Computed values

Crystal  Case  Method  Remark  Stable charge state across the In₀.₅Ga₀.₅As band gap [e]
O vacancy decorated with 2 H near the interface of Al₂O₃ on an As-terminated In₀.₅Ga₀.₅As(001) substrate  1.0 Å deep in a-Al₂O₃ from interface 1 (top As-terminated (001) surface of In₀.₅Ga₀.₅As)  r²SCAN  one site in one model; shallow levels aren't counted; includes a wider rearrangement of the stack  0.00